Computed values

compound; system; functional; remark; lower limit of log10 of the uptake rate on F-covered TiN over that on SiOCH (250 °C); lower limit of log10 of the uptake rate on F-covered TiN over that on SiOCH (350 °C); upper limit of log10 of the uptake rate on F-covered TiN over that on SiOCH (250 °C); upper limit of log10 of the uptake rate on F-covered TiN over that on SiOCH (350 °C)
TiN(111), with a full layer of F in the places of the next N versus methylated amorphous SiO2 (a model of SiOCH), with 2.8 Si-CH3 and 1.4 OH per nm²; initial uptake of tricarbonyl(2,3-dimethylbutadiene)ruthenium with no inhibitor, precursor at 10 Pa; transition-state theory on optB88-vdW//r2SCAN+rVV10 (no better than guessing on published processes); "r2SCAN+rVV10 missed its lab check on sticking probabilities; first steps on ideal surfaces, not a film's selectivity; one patch of a glass that a learned potential made; the limits are for a further step that takes 1 s or no time; the slab may have a lower form; this approach missed its lab check on selectivity; uptake on F-covered TiN may be too high; uptake on SiOCH may be too low"; -4.0; -3.0; -2.2; -0.5